Computed values

With DFT (PBEsol), we obtain for the (110) surface plane of ScInN<sub>2</sub> (scandium indium nitride) in P4/mmm, no. 123 (9.1 Å film) an electron affinity (EA) of 3.75 eV.
Calculations on a 2D sheet of GaS (gallium sulfide) with HSE06 hybrid DFT yield an electron affinity (EA) of 3.39 eV.
Calculations on a 2D sheet of GeS<sub>2</sub>Se<sub>2</sub>Sn in Cm, no. 8 (2 layers) with revPBE+D3(BJ) yield an electron affinity (EA) of 5.62 eV.
With revPBE+D3(BJ), we obtain for the (110) β-cristobalite O<sub>2</sub>Si surface in I-42d, no. 122 (10.7 Å film) an electron affinity (EA) of 4.23 eV. As measured, O2Si (amorphous) has an electron affinity of 0.9 eV (298 K).